| Formula | Space group | System | Theory | Result |
|---|---|---|---|---|
| LaZrGe | I4/mmm, #139 | - | r2SCAN+rVV10 | largest atomic moment 0.53 μB; magnetisation 0.24 T; size of the spin polarisation at Fermi level 16 %; lead of parallel spins over the best other order 15 meV per magnetic atom |
| Mo2O4(P2O7) | P2_1/m, #11 | (001) slab | r2SCAN+rVV10 | semilocal ionisation energy 8.88 eV; semilocal electron affinity 6.37 eV |
| Sn in Al11Ga36In1N48 | - | - | HSE (32% exact exchange) with Kumagai-Oba charge correction | (+/−) depth -0.238 eV; correlation energy U 0.544 eV |
| PbSi2O6 | P4_2/mnm, #136 | - | r2SCAN+rVV10 | net magnetic moment 0.0 μB/atom |